First-principles data

Compound  Space group  System  Theory  Mixing energy [meV/atom]  Interaction parameter [eV per shared site]  Net spin moment [μB/atom]  Density [g/cm³]  Volume above Vegard's law [%]
Si0.933Nb0.067C  F-43m  random alloy  r²SCAN  80.0  2.571  0.03  3.48  0.5